First-principles data

* Si-Si scission by OH⁻(aq) (Si model cluster: SiF$_3$-SiH$_2$F), 3 additional explicit water molecules, 1 M etchant, associative mechanism: ωB97M-V/SMD//B3LYP-D4 (remark: this method missed its lab check) gas-phase electronic contribution to ΔG‡ at 25 °C 45.8 kJ/mol, continuum solvation correction ΔΔG_solv to the free-energy barrier at 25 °C 34.5 kJ/mol, ΔZPE term of the free-energy barrier ΔG‡ at 25 °C -5.4 kJ/mol, thermal enthalpy contribution to ΔG‡ at 25 °C -1.6 kJ/mol, −TΔ‡S (25 °C) 3.2 kJ/mol
* acid-hydrolytic rupture of the Si–N linkage of SiF$_3$-N(SiH$_3$)$_2$ (a molecular model of silicon nitride) by H$_3$O⁺ in aqueous media, 1 further explicit water, etchant at 1 mol/L, associative path: ωB97M-V/SMD//B3LYP-D4 (remark: this method missed its lab check; with so few waters the barrier may be far off; ωB97M-V's Si-N barriers are far below those from measured etch rates) gas-phase electronic contribution to ΔG‡ at 25 °C 10.9 kJ/mol, continuum solvation correction ΔΔG_solv to the free-energy barrier at 25 °C 13.8 kJ/mol, ΔZPE term of the free-energy barrier ΔG‡ at 25 °C 11.1 kJ/mol, thermal enthalpy contribution to ΔG‡ at 25 °C -2.9 kJ/mol, −TΔ‡S (25 °C) 53.5 kJ/mol
* aqueous reaction of H$_3$PO$_4$ with B(OH)$_2$-OSi(OH)$_3$ (a model cluster for borosilicate glass) that breaks the B–O bond, 4 additional explicit water molecules, 1 M etchant, associative mechanism: ωB97M-V/SMD//B3LYP-D4 (remark: this method missed its lab check) gas-phase electronic contribution to ΔG‡ at 25 °C -74.2 kJ/mol, continuum solvation correction ΔΔG_solv to the free-energy barrier at 25 °C 54.7 kJ/mol, ΔZPE term of the free-energy barrier ΔG‡ at 25 °C 9.7 kJ/mol, thermal enthalpy contribution to ΔG‡ at 25 °C -3.3 kJ/mol, −TΔ‡S (25 °C) 64.7 kJ/mol
* the aqueous cleavage of the Si-N bond of Si(NH2)3-NH2 (a cluster model of silicon nitride) by H3PO4 with H3O⁺, 3 further explicit waters, etchant at 1 mol/L, its parts already together, associative path: ωB97M-V/SMD//B3LYP-D4 (remark: this method missed its lab check; ωB97M-V's Si-N barriers are far below those from measured etch rates) gas-phase electronic contribution to ΔG‡ at 25 °C 67.4 kJ/mol, continuum solvation correction ΔΔG_solv to the free-energy barrier at 25 °C 6.8 kJ/mol, ΔZPE term of the free-energy barrier ΔG‡ at 25 °C -11.2 kJ/mol, thermal enthalpy contribution to ΔG‡ at 25 °C 2.3 kJ/mol, −TΔ‡S (25 °C) -6.4 kJ/mol